1. PbZn [#221], point defect Cd_{Zn}, 1 in 16: r2SCAN average DOS within approximately ±0.4 eV of the Fermi level 0.439 states/eV per atom
2. Al₂Mg [#141], under +1.5% of biaxial strain in the (001) plane: PBE average DOS within approximately ±0.4 eV of the Fermi level 0.392 states/eV per atom
3. WTiS2Te2 [P-6m2], Sb substituting for Te, 1 in 8: PBE+D3(BJ) average DOS within approximately ±0.4 eV of the Fermi level 0.450 states/eV per atom, spin polarisation of the electronic states near the Fermi level 3.92 %, M_tot per cell 0.848 Bohr magnetons, highest spin magnetic moment among all atomic sites 0.127 Bohr magnetons
4. NiIr [P4/mmm]: r2SCAN average DOS within approximately ±0.4 eV of the Fermi level 1.268 states/eV per atom
5. AlTa₃C₂ MAX phase: r2SCAN average DOS within approximately ±0.4 eV of the Fermi level 0.173 states/eV per atom
6. MoTaS₄ [#187], point defect Nb_{Mo}, 1 in 4: PBE+D3(BJ) (remark: doubtful) average DOS within approximately ±0.4 eV of the Fermi level 0.450 states/eV per atom
7. Nb₅C₂N₃ [#8]: r2SCAN average DOS within approximately ±0.4 eV of the Fermi level 0.430 states/eV per atom
8. Sn₄Cu₃Au [#5], point defect Sn_{Au} (q = 0), 32-atom cell: r2SCAN average DOS within approximately ±0.4 eV of the Fermi level 0.326 states/eV per atom
9. WSTe [#156], point defect As_{Te} (site 1 of 4), 1 in 12: PBE (remark: doubtful) average DOS within approximately ±0.4 eV of the Fermi level 0.177 states/eV per atom
10. Si₄C₃Ge [#25], point defect Vac_{Ge} (q = 0), 32-atom cell: r2SCAN average DOS within approximately ±0.4 eV of the Fermi level 0.063 states/eV per atom
11. MoTaS₂Se₂ [#156], point defect Sc_{Ta}, 1 in 4: PBE+D3(BJ) average DOS within approximately ±0.4 eV of the Fermi level 0.270 states/eV per atom
12. CuSnPF [#123]: r2SCAN average DOS within approximately ±0.4 eV of the Fermi level 0.136 states/eV per atom
13. NiMnGe [#194], point defect Al_{Ge}, under -2% of biaxial strain in the (0001) plane (on the ordered crystal's own axes), 25% Al: LDA average DOS within approximately ±0.4 eV of the Fermi level 0.752 states/eV per atom, spin polarisation of the electronic states near the Fermi level -22.37 %, M_tot per cell 10.49 Bohr magnetons, highest spin magnetic moment among all atomic sites 2.642 Bohr magnetons
14. HfTiCN [#160]: PBEsol average DOS within approximately ±0.4 eV of the Fermi level 0.288 states/eV per atom
15. TiZrSi₂Ge₂ [#3], point defect W_{Zr} (next to 6 Ge and 4 Si), 1 in 4: PW91 average DOS within approximately ±0.4 eV of the Fermi level 0.300 states/eV per atom
16. Cd₂SSe [#123], point defect Vac_{S} (q = 0), 32-atom cell: PBEsol average DOS within approximately ±0.4 eV of the Fermi level 0.116 states/eV per atom
17. Sn₄Cu [#68]: WC average DOS within approximately ±0.4 eV of the Fermi level 0.429 states/eV per atom
18. Co3NiSiGe [Pm], Pd substituting for Co (next to 5 Co, 2 Ge, 3 Ni and 3 Si), 8.33% Pd: PBE average DOS within approximately ±0.4 eV of the Fermi level 0.822 states/eV per atom, spin polarisation of the electronic states near the Fermi level -28.45 %, M_tot per cell 6.143 Bohr magnetons, highest spin magnetic moment among all atomic sites 0.768 Bohr magnetons
19. ReMo₂WS₈ [#25]: LDA (remark: doubtful: the cell's symmetry or starting geometry may have kept it from a lower structure) average DOS within approximately ±0.4 eV of the Fermi level 0.236 states/eV per atom
20. B2 RuTi, point defect Ti_{Ru} (q = 0), 32-atom cell: PBE average DOS within approximately ±0.4 eV of the Fermi level 0.483 states/eV per atom
21. Ga₅P₂Bi₃ [#44], point defect Si_{Ga} (next to 4 Bi), 20% Si: LDA average DOS within approximately ±0.4 eV of the Fermi level 0.272 states/eV per atom
22. CuSi2P3 [P3m1], Ge substituting for P (next to 4 Si), 1 in 12: PBE average DOS within approximately ±0.4 eV of the Fermi level 0.328 states/eV per atom
23. Hf2TiCN2 [P3m1], Si substituting for C, 1 in 4: optB88-vdW average DOS within approximately ±0.4 eV of the Fermi level 0.298 states/eV per atom
24. Al₂RhLi [#139], under +2% of biaxial strain in the (001) plane: PBE average DOS within approximately ±0.4 eV of the Fermi level 0.380 states/eV per atom